Simulation summary

We ran r²SCAN on V5TcSi2 (space group P-4m2, tetragonal) and found that its mean Bader basin volume (V) is 10.6 Å³, its mean Bader basin volume (Tc) is 17.2 Å³ and its mean Bader basin volume (Si) is 16.1 Å³.

We ran r²SCAN on TiIr4Ga3 (space group Pmma) and found that its formation energy is -0.62 eV/atom.